compound	symmetry	method	bulk modulus [GPa]	observed
orthorhombic BaCl2	Pnma	r²SCAN	33	bulk modulus = 47.2 GPa
tetragonal HfTmLiSe4	P4_122, No. 91	r2SCAN+rVV10	50	-